Formula  Case  Theory  Remark  Result
SiICH2CHCH2* → SiCH2CHCH2* + I* on the Ni/Si-terminated NiSi(010) surface (lattice parameters b < a < c)  -  RPBE//rev-vdW-DF2  not checked against measurements  reaction energy for separately adsorbed reactants and products 0.00 eV
SiO<sub>2</sub>(101) surface (α-cristobalite) bearing 4.9 OH/nm² as single silanols  reaction O-AlMeCl* + OH → O-AlMe(OH)* + Cl (ligand's substitution by a radical; following O-H* + AlMe2Cl → O-AlMeCl* + CH4; the grafted Al is bonded to one O and one OH of the surface), cell cross-section 1.63 nm² parallel to the surface  HSE06-D3(BJ)//r2SCAN+rVV10  not checked against measurements  energy of reaction between isolated reactants and isolated products -0.48 eV; reaction energy ΔE, separated reactants → adsorbed products (before desorption) -0.90 eV; desorption energy of the gas-phase product 0.42 eV
the reaction CH2CCHCCH* → CH2CCHCC* + H* on Al/Cu-terminated η2-CuAl(001) (axes b < c < a)  -  rev-vdW-DF2  not checked against measurements  reaction energy for separately adsorbed reactants and products 0.19 eV
the reaction cyclo[C(CH2CH3)(SiI3)CHCHCHCH]* → cyclo[C(CH2CH3)(SiI2)CHCHCHCH]* + I* on Co/Si-terminated CoSi2(110)  -  rev-vdW-DF2  not checked against measurements  reaction energy for separately adsorbed reactants and products -1.95 eV